Bi2Sb2Se3STe2 (Cm) was studied in PBEsol+D3(BJ) (remark: doubtful: it includes the strain energy of another functional's geometry), where its E − E(Pm ordering) equals -0.993 meV atom⁻¹.